Calculated properties

Crystal & Symmetry & Case & Theory & Remark & Result \\
\hline
C54 TiSi2 & Fddd & Si migration by the vacancy mechanism, path: the easiest & r2SCAN on a learned potential's paths & - & migration barrier 0.40 eV \\
barium gadolinium gold selenide BaGdAuSe$_3$ & Cmcm & (130) slab, terminated by Au over BaSe, from the bulk band edges & r2SCAN+rVV10 & - & ionization potential 4.24 eV \\
BaY2ZnO5 & Pnma & (100) surface, ending in 2 O over Y & DFT-r2SCAN & - & γ$_{surf}$ 1.20 J/m² \\
ordered Hg$_{0.5}$Zn$_{0.5}$Se & Pna2$_1$ & (110) slab, terminated by ZnSe over ZnSe, from the bulk band edges & DFT-HSE06 & - & ionization potential 6.00 eV \\
AuSbTe & P2$_1$/c & - & DFT-HSE06 & - & calculated bandgap in the monolayer limit 1.06 eV \\
cesium tetrathiomolybdate & Pnma & (100) slab, terminated by CsS over CsS$_2$ & r2SCAN+rVV10 & - & γ$_{surf}$ 0.26 J/m² \\
metavariscite AlPO$_4$·2H$_2$O & - & (001) slab, terminated by half a layer of H over O, H, O, O, PH, AlO, O, H, O and OH & DFT-r2SCAN & - & vertical relaxation of surface hydrogen (negative towards the centre of the slab) -0.09 Å \\
MoSeTe & P6$_3$/mmc & random-alloy phase & DFT-HSE06 & - & calculated E$_{gap}$ 1.32 eV \\
GeSi3 & P-4m2 & (101) surface, ending in GeSi over 2 Si and, on the other side, ending in 2 Si over GeSi & DFT-r2SCAN & - & mean E$_{surf}$ 1.47 J/m²; directionally averaged mean tensile surface stress f 1.0 N/m \\
copper titanium oxide Cu$_2$Ti$_3$O$_8$ & C2/m & (110) slab, terminated by O over O and Cu & DFT-r2SCAN & - & mean in-plane tensile surface stress 0.7 N/m \\
Na$_2$Li$_2$B$_2$O$_5$ & Cmcm & (110) slab, terminated by half a layer of Na over Na, from the bulk band edges & DFT-r2SCAN & - & electron affinity -0.54 eV \\
aluminum tantalate & I4$_1$md & silicon at the aluminum position (Si$_{Al}$), optimal growth conditions for forming the defect & r2SCAN with HSE06 band edges & further charges may be stable & E$_{form}$ at the VBM (q = +1) -2.22 eV; E$_{form}$ at the VBM (q = 0) 1.28 eV; E$_{form}$ at the VBM (q = -1) 5.90 eV \\